DFT results

| Formula | Space group | Method | Remark | Result |
|---|---|---|---|---|
| VCr4CuS8 | #216 | r²SCAN | - | largest site-resolved magnetic moment 2.80 Bohr magnetons; spontaneous magnetization 0.66 T; min(E_non-FM) − EFM 25.7 meV per magnetic atom |
| Mn3TaZr3 | #183 | r²SCAN | - | largest site-resolved magnetic moment 3.38 Bohr magnetons; spontaneous magnetization 0.22 T; magnitude of the spin polarization at the Fermi level 4 %; min(E_non-FM) − EFM -171 meV per magnetic atom |
| SnAg6Co | #59 | r²SCAN | the magnetic order is undecided | largest site-resolved magnetic moment 2.21 Bohr magnetons; spontaneous magnetization 0.16 T; magnitude of the spin polarization at the Fermi level 10 %; min(E_non-FM) − EFM 1 meV per magnetic atom |
| BiPtS3 | P-1 | r2SCAN+rVV10 | the magnetic order is undecided | largest site-resolved magnetic moment 0.17 Bohr magnetons; spontaneous magnetization 0.00 T; magnitude of the spin polarization at the Fermi level 0.00 %; min(E_non-FM) − EFM -2 meV per magnetic atom |